We ran DFT-PBEsol on CrTiCN in P4mm and found that its second-order elastic constant C13 is 122.9 GPa, its second-order elastic constant C33 is 589.8 GPa, its second-order elastic constant C44 is 132.9 GPa, its maximum site-projected spin moment is 1.881 μ_B, its Poisson's ratio (Voigt–Reuss–Hill average) is 0.248 and its aggregate compressional wave velocity VP is 9.358 km/s.
We ran rVV10 on rhombohedral lithium hexachloroiridate(IV) in R-3 and found that its second-order elastic constant C13 is 10.74 GPa, its second-order elastic constant C33 is 31.67 GPa, its second-order elastic constant C44 is 7.10 GPa, its maximum site-projected spin moment is 0.522 μ_B and its Poisson's ratio (Voigt–Reuss–Hill average) is 0.282.